Formula, Space group, Theory, G-modulus [GPa], Young modulus [GPa], measured
Ba8AgGa2 intermetallic, "C2/m, #12", r2SCAN+rVV10, 9, 22, -
hafnium selenide Hf3Se4, "P63/m, #176", r²SCAN, 39, 99, -
Zn5Te4Se, Imm2, r2SCAN+rVV10, 26, 67, -
Sc2Se5O13, P-1, r²SCAN, 24, 57, -
Rh6CuGa5, Cmmm, r²SCAN, 89, 234, -
Pt3SnBi2 intermetallic, "Cmcm, #63", r2SCAN+rVV10, 35, 97, -
Ag8In7RhTe8Se8, "C2, #5", r2SCAN+rVV10, 12, 34, -
Cu2CdSnTe3Se, "Cm, #8", r2SCAN+rVV10, 21, 55, -
AlB2-type HfB2, P6/mmm, r²SCAN, 252, 570, "shear modulus 236 GPa (hexagonal, average shear modulus), Young's modulus 500 GPa (298 K)"
BaPd2Zn2, Fddd, r²SCAN, 10, 28, -
Co6Si2B, "P-62m, #189", r²SCAN, 100, 262, -
silver scandium chloride Ag3ScCl6, "R-3, #148", r2SCAN+rVV10, 10, 27, -
lithium hafnium germanide LiHfGe, "I4/mmm, #139", r²SCAN, 62, 150, -
Mg17Al11Si, Cm, r²SCAN, 27, 70, -
wurtzite-stannite Cu2HgSiS4, -, r²SCAN, 30, 81, -
lithium aluminum selenide LiAlSe2, "I-42d, #122", r2SCAN+rVV10, 20, 51, -
hafnium indium antimonide Hf10In3Sb3, "P-62m, #189", r2SCAN+rVV10, 49, 131, -
CaFe(CO3)2, "P-1, #2", r2SCAN+U, 35, 94, -
lithium tantalum oxide Li2Ta4O11, "R-3c, #167", r2SCAN+rVV10, 59, 158, -
Zr36Ge17SbN18, "P-6m2, #187", r²SCAN, 78, 202, -
Ti2NbPd intermetallic, "Fm-3m, #225", r2SCAN+rVV10, 57, 153, -
calcium titanium tin oxide CaTi2SnO6, "Pmn21, #31", PBEsol, 38, 102, -
Tl4Au6Se5, P31m, r²SCAN, 4, 11, -
antifluorite Rb2Se, "Fm-3m, #225", r2SCAN+rVV10, 7, 17, -